Computed values

At the DFT (PBE) level, MgMn2Se3 in Cmcm shows a longest center-to-vertex distance in the Se coordination polyhedron of 2.755 Å.

According to DFT (PBEsol), orthorhombic hafnium zirconium titanium selenide (HfZrTi2Se8) in Pmm2 (-2% biaxial strain in the (001) plane) has a longest center-to-vertex distance in the Se coordination polyhedron of 2.715 Å and a (001) out-of-plane strain of 1.209 %.

At the DFT (PBE) level, orthorhombic GeSc2Se2Te2 in Imm2 (-2.4% uniaxial strain along [001]) shows a longest center-to-vertex distance in the Se coordination polyhedron of 2.905 Å and an average transverse strain of 0.261 %.

At the r2SCAN+D3(BJ) level, monoclinic Pt3TeSSe4 in Cm (at 2 GPa) shows a longest center-to-vertex distance in the Se coordination polyhedron of 2.534 Å and a relative change in volume ΔV/V_0 of -4.927 %.